LaIrGe2, (001) film, about 9 Å thick, with Pt for the outermost Ir; DFT-HSE06; calculated bandgap 0.00 eV
Au4Ba2Ge3Mg (P-4m2); HSE12s; DOS near EF (about ±0.4 eV) 0.370 states/eV per atom
MgCu3Zn2, (10-10) film, about 11 Å thick, with Ag for the outermost Cu; DFT-HSE06 (remark: doubtful); DOS near EF (about ±0.2 eV) 0.319 states/eV per atom
Cu3Mg2Pd3 (Pmmm), V_Cu^0 (next to 4 Cu, 4 Mg and 4 Pd), 32 atoms per supercell, pure elements as reference; DFT-HSE06 (remark: doubtful: it includes the strain energy of another functional's geometry); formation energy 0.91 eV
C2FeLiO6 (R-3), N_O, substitution level 1/24; DFT-PBEsol (remark: not the ground state); net μ_spin per cell 19 μ_B; largest single-site spin moment (m_max) 3.941 μ_B
Ag3PO4 (R3c), neutral Ag vacancy, 32-atom cell, from the pure elements; DFT (LDA) (remark: doubtful: it includes the strain energy of another functional's geometry); formation energy 0.56 eV
In5GaSb6 (C2); DFT-PBEsol; Debye temperature (elastic) 201.6 K
GaAlS3 (R32), neutral Al-on-Ga antisite, 40-atom cell, from the pure elements; DFT-r2SCAN; formation energy -1.46 eV